Calculations on the point defect Ti_Cr in tetragonal chromium(III) nitride in I4/mmm, No. 139 (sublattice concentration 1/16) with r2SCAN (remark: doubtful) yield a ΔE_sub of -2.05 eV.
With PBEsol, we obtain for the point defect Zn_Al in tetragonal AlCa₂O₄ in I4/mmm, No. 139 (sublattice concentration 1/5) a ΔE_sub of 6.42 eV.
Calculations on the point defect Ir_Te in β-gallium monotelluride (sublattice concentration 1/16) with MACE-MPA-0+D3(BJ) (machine-learned potential) yield a ΔE_sub of 2.62 eV.
Calculations on the point defect Ta_Zr (next to 1 S and 5 Se) in monoclinic Hf₂S₃Se₅Zr₂ in Pm, No. 6 (sublattice concentration 1/4) with rVV10 yield a ΔE_sub of 1.89 eV.
Calculations on P substituting for N (3-fold site) in BaHf3N4 in P63/mmc (1 in 24) with HSE06 (remark: doubtful: it includes the strain energy of another functional's geometry) yield a ΔE_sub of 1.96 eV.
Calculations on the point defect Ir_Ge (10-fold site) in orthorhombic Ge₃Nb₅ in Fmmm, No. 69 (sublattice concentration 1/12) with HSE06 (remark: doubtful: it includes the strain energy of another functional's geometry) yield a ΔE_sub of 0.78 eV.
With PBEsol, we obtain for Hg substituting for In in Ir3InB in R-3m (1 in 7) a ΔE_sub of 1.27 eV.
With rev-vdW-DF2, we obtain for the point defect Zn_Ga in tetragonal B₂GaIr₅Mg₂ in P4/mbm, No. 127 (sublattice concentration 1/4) (remark: doubtful: it includes the strain energy of another functional's geometry) a ΔE_sub of 0.61 eV.